When a copper–sulfur defect pair (Cu_Ga–S_As) in zinc-blende GaAs (F4̄3m, No. 216) (defect charge -1, point group C3v) is calculated with RPBE at r²SCAN's lattice, the d(S–Cu) at the defect (64-atom host supercell, 1 k-point) is 2.309 Å.